Crystal & Symmetry & System & Method & Remark & Maximum zone-center phonon frequency (no LO-TO splitting) [cm⁻¹] \\
\hline
ScWN$_{3}$ & Ama2, #40 & - & GGA-PBEsol & without LO-TO splitting & 923 \\
CaScCu2Pb2 & P-3m1 & +0.5% biaxial strain in the (0001) plane & GGA-PBEsol & without LO-TO splitting & 216 \\
Co2AlNi2 & C2/m & - & GGA-PBEsol & without LO-TO splitting & 372 \\
HfMoGaC & P$\bar{3}$m1, #164 & - & PET-OMAD-S (machine-learned potential) & without LO-TO splitting & 639 \\
CsKPdCl4 & Pmmm & -3% biaxial strain in the (001) plane & GGA-PBEsol & without LO-TO splitting & 337 \\
MgZn$_{2}$Se$_{2}$Te & Imm2, #44 & - & r²SCAN & without LO-TO splitting & 281 \\
TeSbBr & P3m1, #156 & in the unit cell of TeAsBr & r²SCAN+D3(BJ) & without LO-TO splitting & 220 \\
PtNiGe$_{2}$Si$_{2}$ & R$\bar{3}$m, #166 & - & r²SCAN & without LO-TO splitting & 299 \\